Calculated properties

formula	space group	system	theory	remark	result
RbKPdC2	P3m1	-	r2SCAN meta-GGA	-	formation enthalpy -0.09 eV/atom
Cd2Sc2O5	R3m	-	HSE06 hybrid DFT	-	calculated band gap 3.12 eV
Ti2VSi2Ge	Cmmm	-	r2SCAN meta-GGA	-	mean density of states in a window of roughly ±0.2 eV centred on EF 0.559 states/eV per atom; direction-averaged Drude plasma frequency 4.366 eV; orientation-averaged ρλ product 11.79 10⁻¹⁶ Ω m²
In6P5Sb	P3m1	-	DFT (PBEsol)	-	C44 22.98 GPa; νH 0.303; theoretical Vickers hardness (Hv, empirical model) 4.145 GPa; aggregate compressional wave velocity VP 4.417 km/s; polycrystalline transverse sound velocity 2.347 km/s; θD^el 260.9 K
SiSe2 (silicon(IV) selenide)	Ibam	cell parameters taken from SiS2	HSE12s	-	calculated smallest direct gap 2.633 eV
Al3Ga2N4P	Imm2	-	HSE06 hybrid DFT	doubtful	harmonic average of the effective mass of holes over crystal directions 0.385 m0
Ti2Rh	I4/mmm	+1% biaxial strain parallel to (100), zero out-of-plane strain	PET-MAD-S 1.6 (machine-learned potential)	without LO-TO splitting	highest-frequency Γ mode without LO–TO splitting 323 cm-1
Sr2TaNbF14	Pm	+1.5% (001) biaxial strain	r2SCAN meta-GGA	-	lowest Γ-point phonon frequency excluding acoustic modes (imaginary reported as negative) 51.25 cm-1; orientationally averaged electronic relative permittivity εr,∞ 2.411; long-wavelength index of refraction (isotropic average) 1.553
Ti2Ru3PtAl2	P4/mmm	-	DFT (PBEsol)	without LO-TO splitting	highest-frequency Γ mode without LO–TO splitting 394 cm-1
HgGa2Se2	R-3m	-	r2SCAN meta-GGA	-	V/N 27.7 A^3/atom
BaLaNO	R3m	-	r2SCAN meta-GGA	-	formation enthalpy -2.10 eV/atom
Cs2Pd2PtSe4	Fmmm	+1.5% biaxial strain in the (010) plane	DFT (PBEsol)	-	lowest Γ-point phonon frequency excluding acoustic modes (imaginary reported as negative) 42.18 cm-1
Pd3Au	I4/mmm	-1.5% (100) biaxial strain	DFT (PBEsol)	-	mean density of states in a window of roughly ±0.2 eV centred on EF 1.540 states/eV per atom; average vF 2.473 10⁵ m/s; E_strain 2.917 meV/atom; mean in-plane stress (negative in compression) -2.244 GPa
SrY2Te4	P2/m	-	GAM	-	formation enthalpy -1.09 eV/atom
fluorite-type PtGa2	-	-	DFT (PBEsol)	-	lowest Γ-point phonon frequency excluding acoustic modes (imaginary reported as negative) 166.4 cm-1; electron-phonon coupling constant λ 0.673; electron mean free path at 300 K 7.654 nm
Zn2Ga2Sn2Bi5Sb	C2	-	HSE06 hybrid DFT	-	calculated band gap 0.00 eV
HgGa4P4S	R3m	-	r2SCAN meta-GGA	-	formation enthalpy -0.47 eV/atom
KRhSSe	R3m	-	r2SCAN meta-GGA	-	ρ 4.856 g/cm3; average nearest-neighbour interatomic distance 2.635 Å; lattice parameter a 3.748 Å; c 21.33 Å; mean distance between the potassium site and the 7 closest atoms 3.232 Å
Fe2NiSn	F-43m	-	r2SCAN meta-GGA	-	ρ 8.927 g/cm3; average nearest-neighbour interatomic distance 2.594 Å; lattice parameter a 5.992 Å; mean distance between the tin site and the 8 closest atoms 2.594 Å
InAl3Ga2N6	Cm	+3% biaxial strain parallel to (001), zero out-of-plane strain	HSE06 hybrid DFT	-	calculated smallest direct gap 3.213 eV
post-perovskite magnesium metasilicate	-	sheared by +2.25% between the [010] and [100] axes	rigid-ion Morse (force field)	-	lowest Γ-point phonon frequency excluding acoustic modes (imaginary reported as negative) 140.2 cm-1
ZrNi2Al	P63/mmc	-	r2SCAN meta-GGA	-	V/N 14.5 A^3/atom
ScAgO2	P63/mmc	+0.5% (0001) biaxial strain	vdW-DF-cx	-	harmonic average of the effective mass of holes over crystal directions 1.776 m0; E_strain 0.500 meV/atom; mean in-plane stress (negative in compression) 1.151 GPa
InGaB2Sb4	Amm2	-	DFT (PBEsol)	-	GH 32.95 GPa; VRH-averaged elastic modulus E 84.69 GPa; max. Γ phonon freq. (computed cell) 505.2 cm-1; νH 0.285; theoretical Vickers hardness (Hv, empirical model) 4.975 GPa; aggregate compressional wave velocity VP 4.285 km/s